Calculated properties

ordered Mg0.4Zn0.6S0.2Se0.8 (No. 44), (010)-oriented surface, 8.1 Å thick film
functional: DFT-HSE06
avg. NN distance rNN: 2.420 Å
slab thickness between the outermost nuclei: 6.523 Å
shortest interatomic distance: 2.306 Å

ordered Sc1.5In0.5HfN3 (No. 6)
functional: r2SCAN+D3(BJ)
density of states within about 0.4 eV of the Fermi energy: 0.182 states/eV per atom

SrAcFeO4 (No. 107)
functional: DFT-HSE06
maximum local spin moment: 4.112 μ_B

BaPt4In6 (No. 121)
functional: mBEEF
density of states within about 0.4 eV of the Fermi energy: 0.338 states/eV per atom

Mg3Cd3S4Te2 (No. 156), neutral vacancy on the cadmium sublattice (next to 3 S and 1 Te), supercell size: 48 atoms
functional: DFT-r2SCAN
average outward displacement of the defect's nearest neighbors: -0.132 Å
largest displacement of a host atom: 0.285 Å

Ag3In4Sn (No. 156), neutral antisite tin on the silver sublattice (site 1 of 3), supercell size: 32 atoms
functional: r2SCAN+SOC
density of states within about 0.4 eV of the Fermi energy: 0.389 states/eV per atom

Cs2TlCl5 (I4mm), (100) surface, 7.7 Å film
functional: DFT-HSE06
avg. NN distance rNN: 2.795 Å
slab thickness between the outermost nuclei: 7.110 Å
shortest interatomic distance: 2.475 Å

SrCuMnGe2 (No. 119), (100)-oriented surface, 6.3 Å thick film
functional: DFT-HSE06
computed energy band gap: 0.00 eV